First-principles data

According to optB88-vdW//rev-vdW-DF2, the reaction SiH4* + Cl* → SiH3* + HCl* on Co/Si-terminated CoSi(100) precovered with 8.5 Cl per nm² (surface cell area 1.17 nm²) (remark: the same calculation in rev-vdW-DF2 missed its lab check on clean surfaces' barriers; the barrier may be too high, as the path starts above the reactants' lowest state; the surface itself rearranges; the layer rearranges into a higher form than its reference, and a lower one may exist; it binds differently on the clean surface) has an energy of the transition state less that on the clean surface, both relative to the gas of 3.69 eV.
At the DLPNO-CCSD(T)/CBS//B3LYP-D4 plus ωB97M-V/SMD solvation with no outer waters and a literature proton hydration energy level, the aqueous-phase conversion of [CoF$_{4}$(H$_{2}$O)$_{2}$]⁻ to [CoF$_{4}$(OH)(H$_{2}$O)]²⁻ with release of H⁺ (remark: the same calculation in ωB97M-V/SMD missed its lab check; the method's mean absolute error on like measurements is 4.4 log units) shows a pKa at 25 °C of 12.8.
At the harmonic transition-state theory on optB88-vdW//rev-vdW-DF2 level, the reaction Mo((CH3)3CN)2(N(CH3)2)2(NH3)* → Mo((CH3)3CN)2(HN(CH3)2)(N(CH3)2)(NH2)* on Mo/N-terminated β-Mo2N(001) (remark: the same calculation in rev-vdW-DF2 missed its lab check on barriers; the program warned about an electronic state; only an estimate, as no saddle converged; further bonds break past the saddle) shows a log10 of the forward rate constant in s⁻¹ (200 °C) of 1.8, a log10 of the forward rate constant in s⁻¹ (300 °C) of 3.7, a log10 of the forward rate constant in s⁻¹ (400 °C) of 5.1 and a log10 of the backward rate constant in s⁻¹ (300 °C) of 3.3.
According to LAK on r²SCAN geometries, an O atom (bonded to 1 In and 3 Zn; 3.02 Å from the defect) at interstitial H (charge -1; as H on metal; nearest metals Zn at 1.6 Å, In at 2.0 Å, Zn at 2.8 Å, Zn at 3.5 Å and Zn at 3.6 Å) in amorphous In-Ga-Zn-O (In:Ga:Zn = 2:1:2) (remark: such values missed their lab check; a learned potential made the glass; usually not the lowest form at this charge) has a quadrupole coupling C_Q of ¹⁷O of 1.24 MHz.
At the HSE06 (relaxed in HSE06) level, a single Cl-for-O substitution in an amorphous oxide with cation composition In:Ga:Zn = 1:2:1 (O site, first coordination shell in the undefected structure: 2 Ga (1.84, 1.87 Å) + 1 Zn (2.33 Å)) (remark: a learned potential made the glass; not checked against measurements; one site in one model) shows a transition level below conduction band (+1/-1) of -0.81 eV.
According to RPBE ΔSCF on r²SCAN+rVV10 geometries, a C atom (in C6H18N3Ti; bonded to 3 H and N; one of 6 alike) of the adsorbed product of the step Ti(NMe2)4 → Ti(NMe2)3* + NMe2* on clean W(110) surface (areal coverage of 0.88 per square nanometer) (remark: its lab check passed, but had no case like this; the product may have lower forms) has a core-level C 1s binding energy (from the Fermi level, calibrated to one measured line) of 285.26 eV.
At the HSE06 ΔSCF on r²SCAN+rVV10 geometries level, a C atom (in C6H14NSi; bonded to 3 H and Si; one of 2 alike) of the adsorbed product of the step O-H* + SiMe3(NC4H8) → O-SiMe2(NC4H8)* + CH4 on (101) surface of α-cristobalite SiO$_{2}$ with a single-silanol density of 4.9 nm⁻² (areal coverage of 0.61 per square nanometer) (remark: not checked against measurements; the product may have lower forms) shows a core-level C 1s binding-energy shift (relative to C bonded to 3 H and Si in gaseous SiMe3(NC4H8)) of 0.32 eV.
According to HSE06-D3(BJ)//r²SCAN+rVV10, an inhibitor layer of butanethiol (bound by BuSH + OH* → C4H9S* + H2O) on hydroxylated rutile SnO2(110), with 4.7 terminal OH and 4.7 bridging OH per nm² (1.29 nm² supercell) (remark: r2SCAN+rVV10 missed its lab check on layers' densities and losses; this layer may not form) has a saturation coverage (until sites run out or further molecules gain over 0.5 eV less than the first) of 3.1 molecules per nm².
At the r²SCAN with semicore states level, a Zn atom (bonded to 4 O at 1.92 to 2.03 Å) in amorphous In-Ga-Zn-O (In:Ga:Zn = 1:1:2) (quenched sample no. 4, free of defects) (remark: such values missed their lab check; a learned potential made the glass) shows a quadrupole coupling C_Q of ⁶⁷Zn of 19.1 MHz.
According to DLPNO-CCSD(T)/CBS//B3LYP-D4 plus ωB97M-V/SMD solvation with no outer waters, the reaction [Al(H$_{2}$O)$_{6}$]³⁺ + C$_{5}$H$_{8}$NO$_{2}$⁻ ⇌ [Al(C$_{5}$H$_{9}$NO$_{2}$)(OH)(H$_{2}$O)$_{4}$]²⁺ + H$_{2}$O in aqueous solution (ligand, in any protonation state: L-prolinate) (remark: the same calculation in ωB97M-V/SMD missed its lab check; the method's mean absolute error on like measurements is 9.5 log units) has a log10 of the binding constant at 25 °C of 20.2.
According to ωB97M-V//ωB97X-D3(BJ), gaseous GaMe3(SMe2) (name: (dimethyl sulfide)trimethylgallium) has a C 2p share of the extra electron's orbital in the fragmented anion of 97 % and a root-mean-square radius of the extra electron's orbital in the fragmented anion of 1.2 Å.
At the PBE0-D3(BJ)//ωB97X-D3(BJ) level, the Co(CO)$_{4}$⁺ + Co(CO)$_{4}$ + 2e⁻ channel in electron ionization of gaseous Co$_{2}$(CO)$_{8}$ (remark: not checked against measurements; the double hybrid and the other functionals disagree; a ground state's spin is unsure) shows a thermochemical threshold energy at 0 K of 8.26 eV.